Computed values

We ran r2SCAN with HSE06 band edges on As on Ga's site in alpha-Ga2O3 (space group R-3c) (remark: the host's gap may be too narrow) and found that its transition level above valence band (+2/0) is 3.44 eV and its transition level below conduction band (+2/0) is 1.20 eV.
When Si on W's site in free-standing monolayer WSi2N4 is calculated with dielectric-dependent range-separated hybrid r2SCAN (remark: such values missed their lab check), the transition level above valence band (-1/-2) is 2.31 eV, the transition level below conduction band (-1/-2) is 0.95 eV and the transition level relative to the vacuum level (-1/-2) is -3.48 eV.
We ran HSE06 hybrid DFT on W on Zr's site in HfZrO4 (space group P-1) (an ordered alloy) (remark: spin-orbit coupling matters here, and is left out; less sure for a partly filled d or f shell; the host's gap may be too narrow) and found that its transition level above valence band (+2/+1) is 2.83 eV, its transition level below conduction band (+2/+1) is 2.62 eV, its transition level above valence band (+1/0) is 3.51 eV, its transition level below conduction band (+1/0) is 1.94 eV, its transition level above valence band (0/-1) is 5.23 eV and its transition level below conduction band (0/-1) is 0.22 eV.
When interstitial F in InGaZnO4 (space group P2/m) (with its cations ordered, net spin 3 μB at charge +2 and 2 μB at charge +1, in a metastable form at charge +1) is calculated with DD-r2SCAN (remark: the same atoms are lower as another defect), the transition level above valence band (+2/+1) is 0.66 eV and the transition level below conduction band (+2/+1) is 3.42 eV.